DFT results

HISS predicts that a (11-20)-oriented surface of rhombohedral ordered In<sub>0.2</sub>Al<sub>0.8</sub>P<sub>0.8</sub>As<sub>0.2</sub> (R3m, no. 160) (7.9 Å slab) has a theoretical band gap of 2.35 eV.
GGA-PBEsol gives tetragonal Fe<sub>6</sub>InGe (iron indium germanide) (P4/mmm, no. 123) a net moment of 1.70 μB/atom.
HSE predicts that a scandium-for-titanium substitution (site 1 of 3) in monoclinic Ti<sub>5</sub>Ge (titanium germanide) (C2/m, no. 12) (sublattice concentration 1/30) has a substitution energy of 0.19 eV.
GGA-PBEsol gives a neutral Li-on-In antisite in LiInS2 (Pna21) (32-atom cell) (remark: doubtful: the moment doesn't fit the electron count, so bands are partly filled on this k-mesh) a net spin moment of the cell of 1.694 μB and a largest spin moment on one atom of 0.209 μB.
PET-OMat-S (machine-learned potential) predicts that trigonal Nb<sub>4</sub>IrRhAl<sub>6</sub> intermetallic (P-3m1, no. 164) has an energy of formation of -0.60 eV/atom.
HISS predicts that a (010)-oriented surface of MnP-type VS (6.3 Å slab) (remark: doubtful: this k-mesh is coarse for a metal) has a work function of 4.56 eV.
optB86b-vdW gives HfZr2AuN (P4/mmm) a density of states within about 0.4 eV of the Fermi level of 0.656 states/eV per atom and an energy of mixing from Hf3AuN and Zr3AuN in the Pm-3m structure of -0.619 meV/atom.
HSE predicts that Cd5S3Se2 (Immm) has a theoretical band gap of 0.64 eV.